Task: estimate the harmonic transition-state theory on rev-vdW-DF2 result for the reaction Ir(cod)(Cp)* + O* → Ir(Cp)* + cyclo[CH(O)CH2CH2CHCHCH2CH2CH]* on Ir(211) (cod: 1,5-cyclooctadiene) (remark: this method missed its lab check on barriers; the saddle is only one stage's, and another may be higher; the barrier may be far too high, as the path may not begin at the reactant's lowest pose; DFT didn't follow the whole path).
Answer: log10 of the backward rate constant in s⁻¹ (300 °C, per site at unit coverages) -23.3

Task: estimate the PBE0-D3(BJ) on r2SCAN+rVV10 geometries result for the reaction Ta-N + HBr → Ta-Br + H-N of one molecule with one Ta-N bond in amorphous phase of Ta3N5 (at one 1.94 Å bond picked for a low product, with the attacked Ta bonded to 5 N, and the leaving N to 3 Ta at angles of 100° and 102° to the bond) (remark: the same calculation in r2SCAN+rVV10 missed its lab check on reaction energies; a learned potential made the glass; other bonds change too; the search is unsure in glasses with a metal; the molecule falls apart with no barrier; the attacked bond doesn't fully break).
Answer: reaction energy (from the free gas and the empty glass, negative if favourable) -0.95 eV

Task: estimate the r2SCAN on r2SCAN+rVV10 geometries result for a surface O atom (bonded to H and 2 La, and to Ti of the adsorbate; 0.1 Å above the adsorbate-free surface's top heavy atom) beside the adsorbed product of the step O-H* + Ti(NMe2)4 → O-Ti(NMe2)3* + HNMe2 on hydroxyl-covered hexagonal La2O3(0001) bearing 10.0 OH groups per square nanometer (coverage 0.83 per nm²) (remark: one of several forms of this termination; the surface is metastable, as it has a lower form; the product may have lower forms).
Answer: Bader charge of O (ground state) -1.32 e

Q: What does HISS give for the Pt_Si-Se_Si associate in c-Si (net spin 0 μB at charge +2 and 1 μB at charge +1) (remark: from an extrapolated curve; such barriers missed their lab check, and real ones can be far lower)?
A: The classical capture barrier from the configuration-coordinate curves (electron capture at charge +2) is 1.36 eV.

Q: What does transition-state theory on r2SCAN+rVV10 give for one Ni adatom on the Pt(111) surface biaxially compressed by 3% (remark: not checked against measurements)?
A: The rate per path of hopping in the easiest direction (25 °C) is 7e+08 s⁻¹, the rate per path of hopping in the easiest direction (100 °C) is 3.8e+09 s⁻¹, the rate per path of hopping in the easiest direction (250 °C) is 2.6e+10 s⁻¹ and the rate per path of hopping in the easiest direction (400 °C) is 7.5e+10 s⁻¹.

Q: What does r2SCAN+rVV10 give for the band of the antisymmetric deformation of CH3 bonded to N (mixed with the umbrella of CH3 bonded to N; the 3rd highest in wavenumber of 3 such; one mode per cell) at the reacting site after the step SiMe3(NMe2) → SiMe3* + NMe2* on Ru(0001), with a quarter layer of O in hcp hollows (2×2) (1.0 nm² cell) (remark: the product may have lower forms)?
A: The share of the named motion in the band is 76 %.

Task: estimate the RPBE on r2SCAN+rVV10 geometries result for a shorted capacitor of wurtzite AlN (0001) between Pt(111) electrodes (8 cation planes thick, fcc Pt strained to fit the film, abrupt single-domain model, with 1/3 N removed and 1/3 O added for each outermost cation at its top interface, polarized toward the top interface) (remark: not checked against measurements; an electrode reconstructed).
Answer: out-of-plane electric field in the film (negative if it opposes the polarization) -4.2 MV/cm

Task: estimate the r2SCAN-D4/SMD//B3LYP-D4 result for the aqueous cleavage of the Ge-Ge bond of Ge(OH)-Ge at a corner of a ten-atom cage cut from germanium and capped with H, as on a (111) face (a cluster model of germanium) by water (3 further explicit waters, in pure water, an alternative to the lowest path found, direct path with no adduct) (remark: this method missed its lab check; rough, as a constrained structure stands in for a saddle; ωB97M-V's barriers for Ge and SiGe are far above those from measured etch rates).
Answer: Gibbs energy barrier at 25 °C (largest rise from the reactants or any minimum reached first) 135.2 kJ/mol